Calculated properties

* Co substituting for Si at the coincidence interface of B20 CoSi(001) with two sheets of graphene, area per antisite: 0.77 nm², matched surface cells: 4:15, rotation: 15°, graphene strain: 0.8% and -3%: r²SCAN+rVV10 (remark: not checked against measurements; an idealized interface, with no sites tried inside the graphene; the host has moments that may be an artifact; the interface was relaxed in a higher electronic state) segregation energy from a substitutional site in bulk CoSi (negative if bound) (most stable site) -0.48 eV
* P replacing Co at the commensurate interface of B20 CoSi(001) with O-terminated α-quartz SiO₂(0001), solute on an Co site, 1.6 Å from the interface, 1.54 nm²/solute, 8:7 matched surface cells, rotated 0°, SiO₂ strained by 2.9%/1.8%: r²SCAN (remark: not checked against measurements; an idealized interface, with no sites tried inside the SiO2; the partner has distorted; the host has moments that may be an artifact; the interface was relaxed in a higher electronic state) segregation energy from a substitutional site in bulk CoSi (negative if bound) -3.93 eV
* Si_Co substitutional defect at the coincidence-site interface of B20-type CoSi(001) and Ti-terminated TiN(111), 1.15 nm² per antisite atom, 6:15 surface unit cells, rotation angle 0°, misfit strains of 1.5% and -2.4% taken up by TiN: RPBE (remark: not checked against measurements; an idealized interface, with no sites tried inside the TiN; the interface was relaxed in a higher electronic state) segregation energy from a substitutional site in bulk CoSi (negative if bound) (most stable site) -1.98 eV